intermetallic OsAl3 (space group #136) was studied in DFT (r2SCAN), where its electronic permittivity by r2SCAN equals 14.55.
CdCu2S3SiTe (space group #8) was studied in DFT (r2SCAN), where its electronic permittivity by r2SCAN equals 7.74.